Simulation summary

Within r2SCANh, MgAs₄O₈ [No. 2] is found to have a strong-absorption edge at α = 10 × 10⁴ cm⁻¹ of 3.830 eV, a 589 nm reflectivity of 12.55 %, a refractive index at 589 nm of 2.097, an imaginary part of the refractive index at 589 nm of 0.000, a refractive index at 193 nm of 2.255 and an imaginary part of the refractive index at 193 nm of 0.814.

FrNa₂LiCu₂P₂ [No. 12] (at 4 GPa) was studied in HSE06, where its strong-absorption edge at α = 10 × 10⁴ cm⁻¹ equals 1.810 eV, its 589 nm reflectivity equals 34.52 %, its refractive index at 589 nm equals 3.572, its imaginary part of the refractive index at 589 nm equals 0.957, its refractive index at 193 nm equals 1.419 and its imaginary part of the refractive index at 193 nm equals 1.744.